Compound  Space group  Theory  Mean distance from the Ce site to its 6 nearest neighbours [Å]
KCe2FeO6  R-3  GGA-PBEsol  2.267